Calculated properties

[PBEsol ΔSCF on HSE06 geometries] amorphous Y2O3 on amorphous SiO2, O atom (bonded to 2 Si at 1.63 to 1.64 Å with an angle of 120°; 1.3 Å into the amorphous SiO2 from the interface) in a stack (remark: atoms' shifts narrowly missed their lab check; one small model of the interface; includes this model's interface dipole): ΔEB(O 1s) referenced to the average line position inside the a-Y2O3 layer = 2.98 eV, initial-state ΔBE(O 1s) vs. mean line in the a-Y2O3 interior = 1.54 eV, core-hole screening contribution to the O 1s shift with respect to the average line in the interior of the amorphous Y2O3 = 1.44 eV
[optB88-vdW//rev-vdW-DF2] reaction Si(CH3)(OC(CF3)(CHC(CF3)(O)))* → hfac* + SiCH3* on Ru(0001), hfac: hexafluoroacetylacetonate (remark: not checked against measurements): ΔEr (each adsorbed species calculated separately) = 0.02 eV
[ωB97M-V//PBE0-D3(BJ)] gas-phase reaction BH2(NEt2) → BH(NEt2) + H (remark: not checked against measurements): reaction enthalpy for bond cleavage at 298 K = 449.7 kJ/mol, Gibbs free energy change of the reaction at 298 K and 1 bar = 412 kJ/mol, Gibbs free energy change of the reaction at 500 K and 1 bar = 386 kJ/mol, Gibbs free energy change of the reaction at 700 K and 1 bar = 359 kJ/mol
[r²SCAN+rVV10] Si(100)-(2×1) surface with every surface dimer terminated by one H per atom, etch step (*Si)2(*SiH)GeH + HCl(g) → (*Si)(*SiH)GeHCl + *SiH (HCl breaking the Ge-Si back bond; Ge in place of the reacting Si atom), surface unit cell of 1.18 nm²: new germanium–chlorine bond length in the product = 2.19 Å, new silicon–hydrogen bond length in the product = 1.48 Å
[DFT-r2SCAN] Σ3 (110) twist grain boundary in bcc Mo: closest Mo-Mo approach = 2.70 Å
[DFT-r2SCAN] zinc-blende SiC (3C, F-43m) containing 7.6×10²⁰ P atoms/cm³ in place of 1.56% of the C atoms, periodic charge-neutral doping, pristine r2SCAN lattice constants, SOC not included (remark: the same calculation in HSE06 missed its lab check): calculated bandgap shift upon doping, measured between the host-like band edges = -0.054 eV
[B2GP-PLYP-D3(BJ)//ωB97X-D3(BJ)] gas-phase ion-pair formation e⁻ + FeCp(NH2) → Fe(NH2)⁺ + Cp⁻ + e⁻ (remark: not checked against measurements): thermodynamic threshold (T = 0 K) = 9.01 eV
[PBEsol on HSE06 geometries] alpha-quartz SiO2 [P3221], Mg on Si's site next to interstitial F, charge -2, spin 1/2, about C1 symmetry, nucleus: Mg with 4 O at 1.89 to 2.19 Å and 1 F at 2.09 Å, part of the defect, 2.19 Å from the atom with the most spin: ²⁵Mg NQCC = 11.9 MHz, net spin within the atom's Voronoi cell = 0.002 electrons
[RPBE//r²SCAN+rVV10] MgF2(110) surface, reaction Mg* + 2 F* + Sn(acac)2(g) → Mg vacancy + MgF(acac)(g) + SnF(acac)(g) at a top Mg atom (originally bonded to 5 F), surface unit cell of 1.58 nm² (remark: r2SCAN+rVV10 missed its lab check on which materials etch): overall reaction energy, normalised to the number of atoms removed = 3.11 eV
[DFT-PBEsol] monoclinic (P21/c) ZrO2 with Ti on 6.25% of the cation sites, clamped to the polar phase's (001) plane at -1% biaxial strain, in its own lowest orientation, one quasi-random Zr30Ti2O64 cell (remark: not checked against measurements): shortest lattice parameter of the pseudocubic cell = 4.980 Å, length of the middle pseudocubic axis = 5.196 Å, longest pseudocubic axis = 5.307 Å
[optB88-vdW//rev-vdW-DF2] (110) facet of IrAl, Al/Ir-terminated, with adsorbed N(CH3)2, 1.02 nm² surface supercell (remark: not checked against measurements): integral formation energy per adsorbate at 1.0 nm⁻² coverage, vs. CH4(g), NH3(g) and H2(g) = 1.31 eV, integral formation energy per adsorbate at 2.0 nm⁻² coverage, vs. CH4(g), NH3(g) and H2(g) = 1.26 eV, integral formation energy per adsorbate at 2.9 nm⁻² coverage, vs. CH4(g), NH3(g) and H2(g) = 1.27 eV, integral formation energy per adsorbate at 3.9 nm⁻² coverage, vs. CH4(g), NH3(g) and H2(g) = 1.24 eV, integral formation energy per adsorbate at 4.9 nm⁻² coverage, vs. CH4(g), NH3(g) and H2(g) = 1.64 eV, integral formation energy per adsorbate at 5.9 nm⁻² coverage, vs. CH4(g), NH3(g) and H2(g) = 1.94 eV
[r²SCAN-D4/SMD//B3LYP-D4] aqueous oxidation of the Si-Si bond of Si(OH)-Si under the dimer of a nine-atom cage cut from Si(100) and capped with H (a cluster model of silicon) by HO2⁻, multistep oxidation in 1 M etchant with 3 extra explicit solvent waters (remark: this method missed its lab check): Gibbs free energy of activation ΔG‡ at 25 °C for the greatest climb from the reactants or any previously reached minimum = 34.3 kJ/mol, log10 of the Eyring rate constant per bond (s⁻¹) at 25 °C and 1 M etchant = 6.8
[DFT-r2SCAN] amorphous indium zinc oxide with an atomic In:Zn ratio of 1:2, Zn atom (neighbours O at 1.88, 2.00 and 2.01 Å; H at 1.65 Å; nearest metal Zn at 2.70 Å; 1.65 Å from the defect) at interstitial H (charge -1; as H on metal; nearest metals Zn at 1.6 Å, In at 1.9 Å, Zn at 2.7 Å, Zn at 2.8 Å and Zn at 2.8 Å) (remark: not checked against measurements; a learned potential made the glass; the structure isn't a minimum in HSE06; usually not the lowest form at this charge; without the cell's charged background, about 0.2 eV higher per unit of positive charge; with the core hole its sign may differ): initial-state ΔBE(Zn 1s) vs. the Zn mean in the defect-free film = 0.61 eV, initial-state chemical shift of the Zn 1s XPS binding energy from the same atom's defect-free value = 0.81 eV
[r²SCAN on r²SCAN+rVV10 geometries] pristine Ir(111), Ti atom (bonded to 4 N, and to Ir of the surface) of intact adsorbed Ti(NMe2)4, surface concentration Γ = 0.98 nm⁻²: ground-state Bader charge of Ti = 1.93 e, Bader charge of Ti with the core hole (hole charge included) = 1.59 e, Bader electrons gained by the adsorbate upon core-hole creation (overestimates the charge transfer) = 1.03
[r²SCAN on r²SCAN+rVV10 geometries] NiAl(110) (clean surface), intact adsorbed Sn(NMe2)4, surface concentration Γ = 1.08 nm⁻² (remark: partly dissociated, with a bond stretched by over 18%): work function after adsorption = 3.45 eV
[rev-vdW-DF2] CH2N adsorbed on Al-terminated Al3Ta(110): net QTAIM charge on the adsorbate = -1.64 e, work function change upon adsorption at one adsorbate per 1.4 nm² = -0.14 eV, top harmonic vibrational frequency of the adsorbed species = 3009 cm-1
[transition-state theory on HSE06-D3(BJ)//r²SCAN+rVV10] AlN(10-10) at zero adsorbate coverage, etch step *NH2 + *NH → *N + NH3(g) (NH3 forming from NH2 and a neighbouring NH; once the site has reacted with 3 HCl), surface unit cell of 0.93 nm² (remark: not checked against measurements; the initial surface may have a lower form; the products lie above the transition state): base-10 logarithm of the rate constant over the barrier, in s⁻¹, at 25 °C = -39.5, base-10 logarithm of the rate constant over the barrier, in s⁻¹, at 250 °C = -16.6, base-10 logarithm of the rate constant over the barrier, in s⁻¹, at 600 °C = -4.4
[optB88-vdW//rev-vdW-DF2] reaction Mo((CH3)3CN)2(N(CH3)2)(NH)* → Mo((CH3)3CN)2(N(CH3)2)* + NH* on Mo/N-terminated β-Mo2N(001) (remark: the same calculation in rev-vdW-DF2 missed its lab check; the program warned about an electronic state): forward activation barrier from the adsorbed reactant = 1.06 eV
[DFT-PBEsol] Si adatom on the Hf/Si-terminated (101) surface of CuAl2-type Hf2Si, non-reconstructed surface, lowest-γ termination (remark: the same calculation in r2SCAN missed its lab check on pure metals' adatoms; this ideal face wouldn't be stable in equilibrium): activation energy for migration along [-1-11] = 2.48 eV, Em⊥, migration barrier perpendicular to the [-1-11] direction = 2.81 eV
[DFT-HSE06] MgO (magnesium oxide) [Fm-3m, cubic], silver on the magnesium site, minimum-energy configuration at every charge state (remark: the supercell may bias an open shell's anisotropy; not checked against measurements): min. slope of formation energy vs. (001) biaxial tensile strain across orientational variants of the defect, charge 0 = -148 meV/%, largest (most positive or least negative) strain derivative of the formation energy among defect orientations, (001) biaxial tension, q = 0 = -30 meV/%, rate of change of the formation energy with uniaxial-stress tensile strain along [110], q = 0, lowest value over orientations = -71 meV/%, dE_f/dε for uniaxial stress ∥ [110] (ε > 0 in tension, q = 0, max. over orientations) = -15 meV/%
[HSE06 on r²SCAN geometries] amorphous indium gallium oxide with an atomic In:Ga ratio of 3:1, Ga atom (bonded to 6 O; to 5 O without the defect; 3.97 Å from the defect) at an O vacancy holding one H (charge -1; as H on metal; the missing O was bonded to 3 In and 1 Ga; nearest metals In at 2.1 Å, Ga at 2.2 Å, In at 2.5 Å, In at 2.7 Å and In at 3.7 Å) (remark: such values missed their lab check; a learned potential made the glass; it may ionize in a larger cell; metals trap two of the electrons, and in HSE06 such forms are almost never as stable as charge +1): C_Q (e²qQ/h) of ⁷¹Ga = 5.4 MHz
[DFT-PBEsol] Ti solute at the fcc Cu Σ5 (001) twist grain boundary, area per solute atom of 0.64 nm² (remark: only its sign in r2SCAN was checked against measurements): change in ideal work of separation per segregant atom, Rice-Wang thermodynamic model, segregant remaining at its as-fractured site (negative if embrittling) = 0.72 eV
[RPBE] osbornite (titanium nitride), vacancy-assisted diffusion of substitutional palladium on titanium sites, path: the lowest for long-range travel (remark: a rival form or path lies close; not checked against measurements): migration volume (positive if pressure raises the barrier) = 5.3 Å3, strain derivative of the migration barrier for biaxial strain in the (001) plane (tensile positive), minimum over orientations = -165 meV/%, strain derivative of the migration barrier for biaxial strain in the (001) plane (tensile positive), maximum over orientations = -115 meV/%, lowest (signed) strain coefficient of the migration energy among orientations, under uniaxial tension along [100] = -68 meV/%, largest (most positive) strain coefficient of the migration energy among orientations, under uniaxial tension along [100] = -27 meV/%
[DFT-r2SCAN] H at the coincidence interface of Rh(111) with Ta-terminated WC-type TaN(0001), one solute atom per 1.00 nm², matched at 16:13 surface cells, rotated by 13.9°, TaN strained by 1.5% and 1.5% (remark: not checked against measurements; an idealized interface, with no sites tried inside the TaN; the host has moments that may be an artifact; the conductor would break within itself first): free-surface segregation energy (interstitial, bulk Rh reference, solute on the Rh fracture face, negative = binding) = -0.88 eV